DFT results

Hf3Sc5C8 (R-3m) / GGA-PBEsol / lowest optical phonon at the zone centre (negative if imaginary) 142.5 cm⁻¹
RbBrCl2 (R-3m), +1% biaxial strain in the (0001) plane / PET-OMAD-S (machine-learned potential) / volume 30.3 Å³/atom
AlKSe2 (I-42d) / LDA / formation energy -1.11 eV/atom
ZnAl4As4Se (R3m) / GGA-PBEsol / elastic constant C13 37.79 GPa / elastic constant C33 135.2 GPa / elastic constant C44 32.80 GPa / Poisson's ratio (Hill average) 0.275 / longitudinal speed of sound in a polycrystal 5.457 km/s / transverse speed of sound in a polycrystal 3.041 km/s